Computed values

SiFI adsorbed on Si-terminated tetragonal MoSi2(112) by rev-vdW-DF2 (remark: some starts fell apart, so it may be short-lived) -> shortest Si-Si bond length at the adsorbate/surface interface 2.28 Å, shortest Si-Mo distance (adsorbate Si, surface Mo) 2.51 Å, d_F–Si of the adsorbed species 1.62 Å, d_Si–I of the adsorbed species 2.50 Å
SiH$_{3}$SiH$_{2}$SiH$_{2}$ on the Si-terminated C49-TiSi$_{2}$(021) surface (a < c < b) by rev-vdW-DF2 -> shortest Si-Si bond length at the adsorbate/surface interface 2.31 Å, shortest Si-Ti distance (adsorbate Si, surface Ti) 2.92 Å, shortest H-Ti distance (adsorbate H, surface Ti) 1.89 Å, longest intra-adsorbate Si-H bond length 1.56 Å, max. Si-Si bond length (adsorbate) 2.36 Å